DFT results

decomposition of surface-bound SiF3CH3 to surface-bound CH3 and SiF3 on silicon-terminated Mo5Si3(110) by r²SCAN+rVV10//rev-vdW-DF2 (remark: the same calculation in rev-vdW-DF2 missed its lab check) -> activation barrier from the adsorbed reactant 1.75 eV, energy of the transition state relative to the gas-phase reactant 1.40 eV
reaction Ni(CH2CHCH2)(Cp)* → Ni(Cp)* + CH2CHCH2* on Al/Ni-terminated NiAl(110) precovered with 4.3 C2H5 per nm², supercell area of 0.94 nm² by rev-vdW-DF2 (remark: this method missed its lab check on clean surfaces' barriers; the layer rearranges into a higher form than its reference, and a lower one may exist; DFT didn't follow the whole path) -> activation barrier from the adsorbed reactant 1.81 eV, energy of the transition state relative to the gas-phase reactant 1.42 eV
Ir(acac)(CO)2* → Ir(acac)(CO)* + CO* step on Ir(211) with 7.7 NH per 100 Å² preadsorbed, 1.82 nm² cell, acac: acetylacetonate by r²SCAN+rVV10//rev-vdW-DF2 (remark: the same calculation in rev-vdW-DF2 missed its lab check on clean surfaces' barriers; it may split as it lands; the barrier may be far too high, as the path may not begin at the reactant's lowest pose; the surface itself rearranges; the layer rearranges into a higher form than its reference, and a lower one may exist) -> activation barrier from the adsorbed reactant 0.75 eV
RhCl(PF3)2* dissociation into RhCl(PF3)* and PF3* on O-precovered Rh(111) (10.2 O/nm²), supercell area of 1.57 nm² by RPBE//rev-vdW-DF2 (remark: the barrier may be too high, as the path starts above the reactants' lowest state) -> activation barrier from the adsorbed reactant 1.56 eV, energy of the transition state relative to the gas-phase reactant 1.44 eV, energy of the transition state less that on the clean surface, both relative to the gas 2.85 eV
the reaction Al(CH3CH(CH2)CH3)Cl* → AlCl* + CH3CH(CH2)CH3* on Al/Ru-terminated RuAl(110) by RPBE//rev-vdW-DF2 -> activation barrier from the adsorbed reactant 0.33 eV
reaction Mo(PhEt)2* → Mo(PhEt)* + PhEt* on Mo(110) precovered with 9.1 CO per nm², 1.75 nm² cell, PhEt: ethylbenzene by optB88-vdW//rev-vdW-DF2 (remark: the same calculation in rev-vdW-DF2 missed its lab check on clean surfaces' barriers; includes a transfer of charge that depends on the cell, and is probably overstated; the path may rise further; only an estimate, as no saddle converged) -> activation barrier from the adsorbed reactant 1.36 eV
reaction Ru(acac)3* → Ru(CH3C(O)CHC(CH2)O)(acac)2* + H* on Ru(10-15) precovered with 4.1 CH3 per nm², 1.69 nm² cell, acac: acetylacetonate by r²SCAN+rVV10//rev-vdW-DF2 (remark: the same calculation in rev-vdW-DF2 missed its lab check on clean surfaces' barriers) -> activation barrier from the adsorbed reactant 0.84 eV, energy of the transition state less that on the clean surface, both relative to the gas 2.96 eV
reaction HfH(NH2)CpCl* → HfH(NH2)Cl* + (Cp)* on Hf/N-terminated HfN(100) by r²SCAN+rVV10//rev-vdW-DF2 (remark: the same calculation in rev-vdW-DF2 missed its lab check) -> activation barrier from the adsorbed reactant 1.93 eV